Computed values

| Formula | Case | Theory | Remark | Average E_ads at 0.6 adsorbates/nm², negative for exothermic adsorption [eV] | Average E_ads at 1.3 adsorbates/nm², negative for exothermic adsorption [eV] | Average E_ads at 1.9 adsorbates/nm², negative for exothermic adsorption [eV] | Average E_ads at 2.5 adsorbates/nm², negative for exothermic adsorption [eV] |
|---|---|---|---|---|---|---|---|
| an adlayer of C6H6 on Ru(0001) | 1.59 nm² cell | RPBE//rev-vdW-DF2 | not checked against measurements | -0.65 | -0.51 | -0.45 | -0.16 |